Computed values

## CaPtH6 [P63mc]
the RPA on a reaction (on r2SCAN's orbitals) results
RPA mean reaction energy for full H2 release: 0.40 eV per molecule

## ScIrH3 [P-3m1]
the RPA on a reaction (on r2SCAN's orbitals) results
RPA mean reaction energy for full H2 release: -0.17 eV per molecule

## Li3CoH6 [C2/m]
the RPA on a reaction (on r2SCAN's orbitals, with some energies from r2SCAN) results
remark: from its rivals
RPA mean reaction energy for full H2 release: 1.10 eV per molecule

## Cs2SiH6 [Fm-3m], reaction: emptying_H2
the RPA on a reaction (on r2SCAN's orbitals, with some energies from r2SCAN) results
remark: with the correction of another form of a product
RPA mean reaction energy for full H2 release: 0.72 eV per molecule